First-principles data

rhombohedral intermetallic SrMg$_4$AgZn$_2$ (space group R$\bar{3}$m), neutral Zn self-interstitial, periodic cell with 32 atoms by HISS → density of states within about 0.4 eV of the Fermi energy 0.343 states/eV per atom
ZrCuGa (space group P-6m2), (11-20) surface, 10.4 Å film by DFT-LDA (remark: doubtful: it includes the strain energy of another functional's geometry) → surface energy 2.35 J m-2
monoclinic intermetallic RuRh$_2$Pt$_6$ (space group C2/m) by optPBE-vdW (remark: doubtful: it includes the strain energy of another functional's geometry) → enthalpy of formation 0.02 eV atom⁻¹
rhombohedral H$_2$HfSe (space group R3m), substitutional As impurity at the Se site, 1-in-16 replacement by hybrid DFT (HSE06) → theoretical largest energy gap near the Fermi level 1.021 eV, theoretical HOMO-LUMO energy gap ΔE$_{HL}$ 0.000 eV
(010) orthorhombic S$_2$TeZn$_3$ surface (space group Imm2), d$_{slab}$ = 11.9 Å by MS1 → theoretical direct band gap 1.656 eV
SnO (space group P212121), (010) surface, 5.4 Å film by DFT (PBEsol) → electron affinity (EA) 3.44 eV; vs measured: SnO (P4/nmm): electron affinity 3.8 eV (printed film about 4 nm thick, UPS)
monoclinic magnesium cadmium zinc oxide (MgCd$_3$Zn$_2$O$_6$) (space group Pm), substitutional Cu impurity at the Zn site (site 1 of 2), 1-in-4 replacement by OFR2 → total spin magnetic moment of the cell 1.031 μB, highest spin magnetic moment among all atomic sites 0.589 μB
triclinic intermetallic Pt$_3$Cu$_7$ (space group P$\bar{1}$), neutral Pt-site vacancy (next to 10 Cu and 2 Pt), Pt-rich limit, 30-atom supercell by r²SCAN+SOC (remark: doubtful: it includes the strain energy of another functional's geometry) → ΔE$_f$ 1.60 eV